First-principles data

| Formula | Case | Theory | Remark | Result |
|---|---|---|---|---|
| HN(CH3)2* → N(CH3)2* + H* on the Al-terminated Ni2Al3(10-11) surface | - | rev-vdW-DF2 | - | N-H distance in the transition state (breaking bond) 1.52 Å; magnitude of the transition state's imaginary frequency (rigid slab) 1206 cm-1; net Bader charge on the adsorbate in the transition state -0.91 e; zero-point correction to the forward barrier -0.25 eV |
| cubic yttrium oxide | F-Hf pair (F_O–Hf_Y), charge -1, spin 1/2, on the Y site with 6 O at a mean 2.28 Å, about C1 symmetry, nucleus: Y with 6 O at 2.24 to 2.38 Å, 3.71 Å from the atom with the most spin | PBEsol on HSE06 geometries | hardly checked against measurements for such a metal; the orbital term is left out, and may be large; the isotropic part lacks core polarization | isotropic ⁸⁹Y hyperfine coupling a -22.1 MHz; axial ⁸⁹Y hyperfine coupling b (A∥ = a + 2b) -2.73 MHz |